First-principles data

Within HSE06 on r2SCAN geometries, In2O3 (Ia-3) with La on 3.12% of the In sites (9.5×10²⁰ cm⁻³) (periodic array of neutral dopants, site beside 6 O, at the undoped r2SCAN lattice, site symmetry 2, no spin-orbit coupling) (remark: not checked against measurements; another form is close in energy, and other methods may prefer it) is found to have a doping-induced valence band edge shift (aligned at the host cores) of -0.019 eV, an unfolded spectral weight of the valence band maximum of 96 %, a La character of the VBM of 0.5 %, a CBM shift upon doping, with host-core alignment of 0.115 eV, an unfolded weight at the conduction band edge E$_c$ of 95 % and a La share of the CB edge of 0.3 %.

Si–O bond cleavage in Si(OH)$_2$F-OSiH$_3$ (a cluster model of SiO$_2$) by NH$_2$O⁻ in aqueous solution (with 3 extra explicit water molecules and 1 M etchant, via an associative route) was studied in ωB97M-V/SMD//B3LYP-D4 (remark: this method missed its lab check), where its electronic energy change on forming the reactant complex from the isolated reactants equals -109.5 kJ/mol, its electronic energy of the Si–O bond-forming first transition state with respect to the separated reactants equals -82.0 kJ/mol, its ΔE$_{elec}$ of the intermediate (adduct) vs. separated reactants equals -113.0 kJ/mol, its electronic energy ΔE of the second TS (rupture of the Si–O bond) measured from the separated reactants equals -50.5 kJ/mol and its ΔE$_{el}$(separated reactants → product complex) equals -86.9 kJ/mol.

Within harmonic transition-state theory on RPBE//rev-vdW-DF2, Ta(NH$_2$)F$_2$* → TaF$_2$* + NH$_2$* on the N-terminated ε-TaN(10$\bar{1}$1) surface is found to have a log10 k$_{fwd}$ (s⁻¹) at 200 °C of 7.1, a log10 k$_{fwd}$ (s⁻¹) at 300 °C of 8.1, a log10 k$_{fwd}$ (s⁻¹) at 400 °C of 8.8 and a log₁₀(k_−1/s⁻¹), reverse step, per site with θ = 1 for each reacting adsorbate, T = 300 °C of 5.8.

AlMe2Cl adsorbed on bare Ge(111), with adatoms and rest atoms (2×2) (coverage 0.60 per nm², intact) was studied in RPBE-D3//r2SCAN+rVV10 (remark: the same calculation in r2SCAN+rVV10 missed its lab check), where its adsorption energy relative to ½ [AlMe2Cl]2 equals -0.34 eV.

Tetrakis(dimethylamido)hafnium adsorbed on a full inhibitor layer of pyridine (bound by pyridine → C5H4N* + ½ H2; 4.5 per nm²) on pristine TiN(100) (1.78 nm² supercell) was studied in r2SCAN+rVV10, where its shortest distance from the molecule's N to an inhibitor's H equals 2.37 Å, its h(Hf) of the precursor above the uppermost heavy atom of the unperturbed layer equals 3.7 Å and its sum of the Bader net atomic charges over the adsorbed molecule equals 0.01 e.

one F atom replacing one O atom in amorphous In-Ga-Zn oxide (In:Ga:Zn atomic ratio 1:1:2) (O site, first coordination shell in the undefected structure: 2 Ga (1.80, 1.88 Å) + 1 Zn (1.96 Å)) was studied in HISS (remark: a learned potential made the glass; not checked against measurements; one site in one model), where its (+/−) defect level below the bottom of the conduction band equals -0.16 eV.

Within r²SCAN, Mo (molybdenum) (space group Im$\bar{3}$m) (under (110)[1$\bar{1}$0] shear, all other stress components relaxed) is found to have a τ$_{true}$ at shear strain γ = 17.5% of 18.8 GPa, a τ$_{true}$ at shear strain γ = 18.4% of 18.1 GPa, a τ$_{true}$ at shear strain γ = 19.2% of 17.4 GPa and a τ$_{true}$ at shear strain γ = 21% of 15.6 GPa.

the third intermediate in the aqueous cleavage of the Si-N bond of Si(NH2)2(OH)-NHSiH3 (a cluster model of silicon nitride) by acid hydrolysis with H3O⁺ (3 further explicit waters, etchant at 1 mol/L, associative path; at this point: adduct) was studied in ωB97M-V/SMD//B3LYP-D4, where its WBI of the Si–N bond to the leaving group equals 0.68, its partial charge on the central Si from IAO population analysis equals 1.75 e and its partial charge on the leaving nitrogen from intrinsic atomic orbital analysis equals -1.19 e.

The band of the O-H stretch of weakly hydrogen-bonded OH bonded to Si (the higher in wavenumber of 2 such; one mode per cell) at the reacting site before the step O-HfCl3* + NH3 → O-HfCl2(NH2)* + HCl (earlier: HfCl4 binds at O-H and loses Cl as HCl) on SiO$_2$(101) (α-cristobalite, 4.9 single silanols/nm²) (cell area 1.6 nm²) was studied in rev-vdW-DF2 (remark: not checked against measurements), where its infrared band strength per cell for out-of-plane polarisation equals 1.9 km/mol.

a pair of neutral Se and Hf atoms in vacuum (lowest-energy state found, with respect to the isolated atoms) was studied in scalar-relativistic Hartree-Fock (remark: not checked against measurements; lacks spin-orbit coupling, which matters here), where its energy relative to the separated atoms at R = 1.6 Å equals 14.15 eV, its energy relative to the separated atoms at R = 1.8 Å equals 3.533 eV, its energy relative to the separated atoms at R = 2 Å equals -1.138 eV and its energy relative to the separated atoms at R = 2.2 Å equals -2.764 eV.

the reaction CClBr$_3$(g) + e⁻ → CBr$_3$(g) + Cl⁻(g) was studied in PBE0-D3(BJ)//ωB97X-D3(BJ) (remark: not checked against measurements), where its thermochemical reaction threshold ΔE(0 K) equals -0.72 eV.

Within r2SCAN-D4//ωB97X-D3(BJ), the gas-phase dissociative ionization e⁻ + HfCl3(SMe) → HfCl3⁺ + SMe + 2 e⁻ (remark: not checked against measurements) is found to have a thermochemical reaction threshold ΔE(0 K) of 11.59 eV.

Within r2SCAN+rVV10//rev-vdW-DF2, CHCHCHC* on Si-terminated HfSi(210) (cell axes b < c < a) (remark: the same calculation in rev-vdW-DF2 missed its lab check) is found to have an E$_f$ (vs. CH$_4$(g), H$_2$(g)) of 4.61 eV.

An O atom (bonded to 2 In and 1 Ga; 3.28 Å from the defect) at an O vacancy (charge 0; the missing O was bonded to 3 In and 1 Zn; nearest metals In at 1.7 Å, In at 1.9 Å, Zn at 2.2 Å, In at 2.7 Å and In at 3.5 Å) in amorphous In-Ga-Zn-O (In:Ga:Zn = 5:1:3) was studied in HSE06 on r2SCAN geometries (remark: such values missed their lab check; a learned potential made the glass), where its nuclear quadrupole coupling constant C_Q of ¹⁷O equals 5.37 MHz.

Within HSE06 on r2SCAN geometries, an O atom (neighbours Zn at 1.96 Å (which has 4 O), Zn at 1.98 Å (4 O), Zn at 1.99 Å (4 O), In at 2.21 Å (4 O); 3.1 Å from the defect) at an O vacancy (charge +1; the missing O was bonded to 1 In and 3 Zn; nearest metals Zn at 2.0 Å, In at 2.0 Å, Zn at 2.3 Å, Zn at 2.4 Å and Zn at 3.6 Å) in amorphous indium-zinc oxide (1:5 In:Zn) (remark: a learned potential made the glass; this form is never the stable one in HSE06) is found to have an atomic s spin population ρ$_s$ in the PAW sphere of 0.004 electrons and a spin-up minus spin-down p occupancy of the atom's PAW sphere of 0.046 electrons.

Within RPBE on rescaled rev-vdW-DF2 geometries, Mo in place of one Al atom 2.4 Å below the Al(111) surface (remark: the same calculation in rev-vdW-DF2 missed its lab check on pure metals) is found to have a Mo_Al defect formation energy with chemical potentials from solid Mo and solid Al of -0.48 eV and an E$_{seg}$ (vs. equivalent site 4.7 Å deep, negative when this site is preferred) of 0.39 eV.